Computed values

crystal & symmetry & theory & result \\
\hline
Y2Ag2ZrTiS8 & C2/m & r2SCAN & onset energy of strong light absorption (abs. coeff. 10/μm) 1.807 eV; power reflection coefficient at 589 nm 34.80 %; refractive index at 589 nm 3.567; k (589 nm) 1.013; refractive index at 193 nm 2.168; k (193 nm) 1.465 \\
BaCuLaS$_{3}$ & Cmcm & r2SCAN & onset energy of strong light absorption (abs. coeff. 10/μm) 3.115 eV; power reflection coefficient at 589 nm 21.95 %; refractive index at 589 nm 2.762; k (589 nm) 0.046; refractive index at 193 nm 2.169; k (193 nm) 1.534 \\
CsKTeCl4I2 & I-4m2 & HSE06 & onset energy of strong light absorption (abs. coeff. 10/μm) 2.651 eV; power reflection coefficient at 589 nm 17.38 %; refractive index at 589 nm 2.430; k (589 nm) 0.000; refractive index at 193 nm 1.246; k (193 nm) 1.115 \\
AlBr$_{4}$Cu & C2 & PBEsol & onset energy of strong light absorption (abs. coeff. 10/μm) 3.696 eV; power reflection coefficient at 589 nm 13.05 %; refractive index at 589 nm 2.131; k (589 nm) 0.000; refractive index at 193 nm 2.626; k (193 nm) 0.790 \\
NaAg5As2S8 & Pm & r2SCAN & onset energy of strong light absorption (abs. coeff. 10/μm) 2.132 eV; power reflection coefficient at 589 nm 25.39 %; refractive index at 589 nm 2.960; refractive index at 193 nm 2.126; k (193 nm) 1.075 \\
BaIn$_{4}$O$_{8}$Sr & Pm & DSH & onset energy of strong light absorption (abs. coeff. 10/μm) 5.649 eV; power reflection coefficient at 589 nm 8.573 %; refractive index at 589 nm 1.828; k (589 nm) 0.000; refractive index at 193 nm 2.160; k (193 nm) 0.309 \\
As$_{2}$BiCd$_{2}$O$_{10}$Sb & P1 & PBEsol & onset energy of strong light absorption (abs. coeff. 10/μm) 3.550 eV; power reflection coefficient at 589 nm 15.95 %; refractive index at 589 nm 2.330; k (589 nm) 0.000; refractive index at 193 nm 1.840; k (193 nm) 1.135 \\
Ge$_{2}$PbSi$_{5}$ & Fmm2 & PBEsol & onset energy of strong light absorption (abs. coeff. 10/μm) 1.559 eV; power reflection coefficient at 589 nm 49.27 %; refractive index at 589 nm 5.194; k (589 nm) 1.609; refractive index at 193 nm 0.767; k (193 nm) 2.403 \\